Computed values

| Compound | Space group | Case | Method | Remark | Result |
|---|---|---|---|---|---|
| pristine copper (111) substrate | - | F atom (bonded to I, and to Cu of the surface; F-I 2.01 Å, F-surface Cu 2.27 Å; one of 2 alike) of intact adsorbed IF5, coverage 1.14 per nm² | r²SCAN+rVV10 | partly dissociated, with a bond stretched by over 18% | height above the topmost non-hydrogen atom of the adsorbate-free surface 2.3 angstrom |
| Al3Hf | I4/mmm | Al vacancy, site of multiplicity 4 and symmetry -4m2, D022 structure | RPBE + dilute-defect thermodynamics with r²SCAN vibrations | the same calculation in r2SCAN missed its lab check on diffusion in compounds | lg c_d at thermal equilibrium, 400 °C, stoichiometric material, c_d per lattice site -17.5; base-10 logarithm of the equilibrium number of defects per lattice site at 400 °C in off-stoichiometric material with 0.2 at.% excess aluminum -20.1; base-10 logarithm of the equilibrium number of defects per lattice site at 400 °C in off-stoichiometric material with 0.2 at.% excess hafnium -16.1 |
| methylated a-SiO2 (SiOCH model) with 2.8 Si-CH3 and 1.4 OH per nm² | - | reaction O-H* + Ru(EtCp)2 → O-Ru(EtCp)* + EtCpH (Ru(EtCp)2 = bis(ethylcyclopentadienyl)ruthenium) at a full inhibitor layer of methanesulfonic acid (bound by MeSO3H + OH* → CH3SO3* + H2O; 0.7 per nm²), 1.45 nm² cell, gas at 10 Pa | transition-state theory on r²SCAN+rVV10 | not checked against measurements; one patch of a glass that a learned potential made; the slab may have a lower form; with estimated vibrations | Arrhenius activation energy at 250 °C, relative to the adsorbed state 2.30 eV; log10 of the pre-exponential factor for the reaction from the adsorbed state in s⁻¹ at 250 °C 13.2; base-10 logarithm of the unimolecular rate constant from the adsorbed state in s⁻¹ at 250 °C -9.0; log10 k_r (reverse reaction, k_r in s⁻¹) at 250 °C 7.3; Arrhenius activation energy of the gaseous product's desorption step, 250 °C 1.29 eV; log10 of the pre-exponential factor for product desorption in s⁻¹ at 250 °C 19.2 |
| pristine p(2×2)-reconstructed Si(100) with buckled dimers | - | O atom (bonded to C) of intact adsorbed COS, coverage 0.85 per nm² | r²SCAN+rVV10 | partly dissociated, with a bond stretched by over 18% | internuclear distance of the oxygen-carbon bond 1.19 angstrom; height above the topmost non-hydrogen atom of the adsorbate-free surface 2.5 angstrom |
| pair of neutral In and Lu atoms in vacuum | - | lowest electronic state found, relative to the separate atoms | scalar-relativistic MP2 | not checked against measurements | pair interaction energy at an interatomic distance of 1.6 Å 22.35 eV; pair interaction energy at an interatomic distance of 1.8 Å 10.13 eV; pair interaction energy at an interatomic distance of 2 Å 4.126 eV; pair interaction energy at an interatomic distance of 2.2 Å 1.046 eV; pair interaction energy at an interatomic distance of 2.4 Å -0.356 eV; pair interaction energy at an interatomic distance of 2.6 Å -0.978 eV |
| (10-14) MgCl2 surface | - | reaction Mg* + 2 Cl* + DME(g) → Mg vacancy + MgCl2(DME)(g) (DME = 1,2-dimethoxyethane) at a top Mg atom (originally bonded to 5 Cl), 1.56 nm² cell | r²SCAN+rVV10 | not checked against measurements | ΔE_rxn per atom removed (overall reaction) 1.48 eV |
| the gas-phase reaction TeCl(NHtBu) → TeCl + NHtBu | - | - | ωB97M(2)//PBE0-D3(BJ) | not checked against measurements; spin-orbit coupling is treated only roughly | bond dissociation enthalpy (BDE) at 298 K 229.6 kJ mol⁻¹ |
| AlTi | P4/mmm, #123 | O hopping between interstitial positions | RPBE on rescaled r²SCAN geometries | not checked against measurements; run without spin, though r2SCAN would give the crystal moments; a lower path may have been missed; reaching this path from the most stable site may cost more | diffusion barrier in the (001) plane without zero-point correction 1.18 eV; diffusion barrier in the (001) plane with r2SCAN zero-point correction 1.15 eV |
| wurtzite Al0.75Sc0.25N with Mg on 2.08% of the cation sites and O on 2.08% of the anion sites | - | stress-free, one quasi-random Al35Sc12MgN47O cell, uniform polarization reversal through the layered hexagonal structure | PBEsol | not checked against measurements | switching barrier E_b 88.7 meV per formula unit; energy of the polarization-reversed state with respect to the starting state, for a fixed dopant arrangement 9.8 meV per formula unit |
| CdTe | F-43m, #216 | Ca on Cd's site at the intrinsic stacking fault on (111), charge 0 | HSE06 on r²SCAN geometries | not checked against measurements | E_seg at the site nearest the fault plane, negative for binding -0.039 eV |
| bare C54-TiSi2(001) | - | C atom (bonded to 3 H and N; one of 2 alike) of intact adsorbed SiMe3(NMe2), coverage 0.64 per nm² | r²SCAN+rVV10 | the thin slab distorts; the surface is metastable, as it has a lower form; a bond of the surface opens | length of the shortest carbon–hydrogen bond 1.09 angstrom; largest bond length d(C–H) 1.10 angstrom; internuclear distance of the carbon-nitrogen bond 1.49 angstrom; height above the topmost non-hydrogen atom of the adsorbate-free surface 3.1 angstrom |
| D022 Ni3Ta | - | r2SCAN structure | HSE06 + Boltzmann transport with a constant mean free path | the same calculation in r2SCAN missed its lab check | normal Hall coefficient at 295 K (low field along a, negative for n-type conduction) 1.18 ×10⁻¹⁰ m³/C; ordinary part of the weak-field Hall coefficient at 295 K for H//c (R_H < 0 if electron-like) 0.233 ×10⁻¹⁰ m³/C; ordinary Hall coefficient R_0 in the weak-field limit at 295 K, averaged over directions (negative for electron-like carriers) 0.865 ×10⁻¹⁰ m³/C |
| sublimation 1/3 Ga3(C6H14Sb)3(Me)6(s) → GaC8H20Sb(g) (C6H14Sb has SMILES C[CH](C)[Sb-][CH](C)C) | - | molecular crystal, space group P21/c, 4 formula units per primitive cell | rev-vdW-DF2 | this method missed its lab check on differences between like compounds; this functional's sublimation energies depend on the pseudopotentials | ΔE_sub (static, no vibrations) 142.7 kJ mol⁻¹; heat of sublimation at 298 K (approximated as static energy − 2RT) 137.8 kJ mol⁻¹ |
| [ZrF7]³⁻ trianion in the aqueous phase | - | capped octahedral, singlet | B3LYP-D4/C-PCM with no outer waters | - | E_ZPE 29.9 kJ mol⁻¹; harmonic vibrational wavenumber of the in-phase Zr–ligand stretch 493 cm⁻¹; co-ordination number of the zirconium centre 7 |
| the aqueous equilibrium [Cd(H2O)7]²⁺ + H2PO4⁻ ⇌ [Cd(H2PO4)(H2O)5]⁺ + 2 H2O | - | ligand, in any protonation state: phosphate | DLPNO-CCSD(T)/CBS//B3LYP-D4 plus ωB97M-V/SMD solvation with no outer waters | the same calculation in ωB97M-V/SMD missed its lab check; the method's mean absolute error on like measurements is 9.5 log units | log10 of the stability constant at 25 °C 6.2 |
| ordered In0.125Al0.875N | Cm, #8 | Co at the Al position (Co(Al)), an ordered alloy, on the 4b site with 4 N neighbours at a mean 1.89 Å, with the pure elements as reservoirs | r²SCAN with HSE06 band edges | not checked against measurements | formation energy ΔE_f with the Fermi level at the center of the bandgap 4.54 eV; stable charge state q at midgap E_F 0.00 e |
| SiHF3 adsorbate on CoSi2(111), Si-terminated | - | - | optB88-vdW//rev-vdW-DF2 | the same calculation in rev-vdW-DF2 missed its lab check on binding energies | adsorption free energy in the harmonic approximation at 200 °C and 10 Pa 0.83 eV; adsorption free energy in the harmonic approximation at 300 °C and 10 Pa 1.04 eV; adsorption free energy in the harmonic approximation at 400 °C and 10 Pa 1.25 eV |
| gas-phase dissociation InMe(SMe) → In(SMe) + CH3 | - | - | CCSD(T)//ωB97X-D3(BJ) | not checked against measurements | BDE(0 K) 0.82 eV |
| gaseous FeH(CO)⁺ | - | quintet, cation of: carbonylhydridoiron | ωB97X-D3(BJ) | - | R_Fe–H 1.573 angstrom; R_Fe–C 2.193 angstrom; ∠C–Fe–H 141 deg |
| pristine molybdenum (110) substrate | - | O atom (in O2Ru; bonded to Ru, and to 3 Mo of the surface; one of 2 alike) of reacted RuO4 (split into ORu (on Mo) and 3 × O (on Mo)), coverage 0.89 per nm² | r²SCAN on r²SCAN+rVV10 geometries | other products may be lower | Bader charge on O in the ground state -1.08 e; QTAIM charge of O in the presence of the core hole, including the hole's charge -0.74 e; extra electrons in the adsorbate's Bader volumes with the core hole relative to the ground state (overestimate of charge transfer) 0.75; spread of initial-state O 1s binding-energy shifts over like sites (maximum minus minimum) 0.15 eV |
| amorphous InGaZnO4 with a low mass density of 5.24 g cm⁻³ | - | O atom (bonded to 1 In, 1 Ga and 2 Zn at 1.94 to 2.16 Å), defect-free, quenched sample 1 | r²SCAN | such values missed their lab check; a learned potential made the glass; the sign means little, as η is near 1 | C_Q (e²qQ/h) of ¹⁷O 2.80 MHz; asymmetry parameter of the nuclear quadrupole interaction 0.95 |
| wurtzite AlN co-doped with Zn (8.33% of cation sites) and Sn (8.33% of cation sites) | - | stress-free, one quasi-random Al40Zn4Sn4N48 cell | LDA | - | longitudinal acoustic velocity along c (open circuit) 9.64 km s⁻¹ |
| hcp Re | - | r2SCAN structure | HSE06 + Boltzmann transport with a constant mean free path | the same calculation in r2SCAN missed its lab check; the lattice has imaginary phonons at 295 K in one or more functionals | normal Hall coefficient at 295 K (low field along a, negative for n-type conduction) 0.116 ×10⁻¹⁰ m³/C; ordinary part of the weak-field Hall coefficient at 295 K for H//c (R_H < 0 if electron-like) 1.09 ×10⁻¹⁰ m³/C; ordinary Hall coefficient R_0 in the weak-field limit at 295 K, averaged over directions (negative for electron-like carriers) 0.440 ×10⁻¹⁰ m³/C |
| amorphous Ga-Zn oxide (Ga:Zn = 1:5) | - | Zn atom (bonded to 4 O; 2.81 Å from the defect) at an O vacancy holding one H (charge +1; as H on metal; the missing O was bonded to 1 Ga and 2 Zn; nearest metals Ga at 1.9 Å, Zn at 2.0 Å, Zn at 2.6 Å, Zn at 2.8 Å and Zn at 2.9 Å) | r²SCAN | not checked against measurements; a learned potential made the glass; includes a lasting rearrangement of the glass; without the cell's charged background, about 0.2 eV higher per unit of positive charge; with the core hole its sign may differ | initial-state chemical shift of the Zn 1s binding energy from its mean in the defect-free film -0.41 eV; initial-state ΔBE(Zn 1s) vs. the same atom without the defect 0.25 eV |